DFT results

At the r²SCAN level, YAg3Se3 (R-3, No. 148) shows a calculated band-gap energy of 1.14 eV.
According to r²SCAN, Hf5Co4Pt (P4/mmm) has a calculated band-gap energy of 0.00 eV.
At the r²SCAN level, Na2SrSn3O8 (R3m, No. 160) shows a calculated band-gap energy of 2.46 eV.
According to r2SCAN+rVV10, CsLaSnBr6 (P312, No. 149) has a calculated band-gap energy of 3.36 eV.
According to HSE06, CH4N8O4 (Pc, No. 7) has a calculated band-gap energy of 4.11 eV.
According to HSE06, CaLa2TiO6 (R-3) has a calculated band-gap energy of 4.97 eV.
According to r²SCAN, Zr3Rh2Sn3 (P-62m, No. 189) has a calculated band-gap energy of 0.00 eV.
According to r²SCAN, LaPtGaN (P4/nmm, No. 129) has a calculated band-gap energy of 0.00 eV.
At the HSE06 level, C19H17NO2 (P-1, No. 2) shows a calculated band-gap energy of 4.61 eV.
At the HSE06 level, MnO(SO4) (P-1, No. 2) shows a calculated band-gap energy of 0.87 eV.
According to r²SCAN, Ba4PtGa3 (Pmm2, No. 25) has a calculated band-gap energy of 0.00 eV.
According to HSE06, Ge5As2Te8 (C2/m, No. 12) has a calculated band-gap energy of 0.00 eV.
At the HSE06 level, Ba5Mg19Si12 (P-62m, No. 189) shows a calculated band-gap energy of 0.00 eV.
At the HSE06 level, NaCuCrSe3 (P2_1/m, No. 11) shows a calculated band-gap energy of 0.00 eV.
According to r²SCAN, Yb2Ru3Ga10 (P4/mbm, No. 127) has a calculated band-gap energy of 0.00 eV.
According to HSE06, NiP2O7 (P2_1, No. 4) has a calculated band-gap energy of 2.03 eV.
At the r²SCAN level, CuGe2As3 (Cc, No. 9) shows a calculated band-gap energy of 0.00 eV.
According to HSE06, NbF5 (Pnma, No. 62) has a calculated band-gap energy of 7.11 eV.
According to HSE06, SrAgTeBr (R-3m, No. 166) has a calculated band-gap energy of 2.50 eV.
According to HSE06, LaAuTe (P4/nmm, No. 129) has a calculated band-gap energy of 0.00 eV.
According to HSE06, Fr2EuBr4 (I4/mmm, No. 139) has a calculated band-gap energy of 2.72 eV.
According to r²SCAN, CaPtAl3 (Pnma, No. 62) has a calculated band-gap energy of 0.00 eV.
According to r²SCAN, BaAu2As2 (C2/m, No. 12) has a calculated band-gap energy of 0.00 eV.
At the HSE06 level, MgZr(SO4)3 (R3c) shows a calculated band-gap energy of 5.96 eV.